[r2SCAN+rVV10] Si dangling bond back-bonded to three C atoms near the SiO2/4H-SiC(1-100) interface, 0.2 Å into the 4H-SiC from interface 1, total charge 0, reaction: Si• + H2 → Si-H + H (remark: one path at one site in one model; a doubtful saddle; no saddle lies above both ends; the same calculation in HSE06 missed its lab check): relative energy of the transition state (zero: separated neutral dangling bond and H2 gas molecule) = 0.77 eV
[LC-ωPBE] N dangling bond (backed by two Si) near the interface of Si3N4 on the polar faces of GaN, 1.8 Å into the amorphous Si3N4 from interface 2, the N face, (000-1), of GaN against Si3N4, total charge 0, reaction: among the atoms of N• + H2, a step that breaks N-H and N-H and forms N-H (remark: one path at one site in one model; a more direct path may be much lower; an end point may not be fully relaxed; more than one step, with one saddle converged; not checked against measurements): relative energy of the transition state (zero: separated neutral dangling bond and H2 gas molecule) = 0.16 eV
[DFT-r2SCAN] N dangling bond bonded to two Ga and one Al, close to the interface of Si3N4 on polar Al0.25Ga0.75N faces, 0.8 Å into the Al0.25Ga0.75N from interface 2, the N face, (000-1), of Al0.25Ga0.75N against Si3N4, total charge 0, reaction: N• + H2 → N-H + H (remark: one path at one site in one model; the released atom ends up bonded, not free; more than one step, with one saddle converged; not checked against measurements): relative energy of the transition state (zero: separated neutral dangling bond and H2 gas molecule) = 0.46 eV